1. tantalum niobium nitride (TaNb$_{7}$N$_{5}$) [Amm2, #38], neutral H interstitial defect, 26-atom cell, from the pure elements: r2SCAN formation energy E$_{f}$ -0.2 eV